Computed values

* tellurobismuthite (bismuth telluride), S_Te center, Wyckoff position 6c, coordinated by 3 Bi and 2 Te at 3.36 Å on average: r2SCAN+rVV10 QTAIM charge of the S atom with the defect in the 0 charge state -0.82 e